Computed values

CdHg3Se3Te in R3m, rhombohedral
functional: PBEsol
energy of formation: -0.26 eV/atom

Sr3CaAg8Al8 in I4mm, tetragonal
functional: BEEF-vdW
remark: doubtful: it includes the strain energy of another functional's geometry
energy of formation: -0.19 eV/atom